First-principles data

Q: What does DFT-PBE give for Mn2PAs [Pmc21, No. 26] (+1.5% equibiaxial strain in (001), other strain components zero)?
A: The avg. NN distance rNN is 2.315 Å, the distance from arsenic to the closest atom in its first coordination shell is 2.368 Å and the distance from As to its farthest first-shell neighbor is 2.482 Å.

Q: What does DFT-PBE give for AlScRb6O6 [Cm, No. 8]?
A: The density is 3.742 g cm⁻³, the avg. NN distance rNN is 2.283 Å, the lattice parameter a is 7.399 Å, the cell length b is 11.86 Å, the unit-cell parameter c is 7.055 Å and the conventional unit cell angle β is 102.6 °.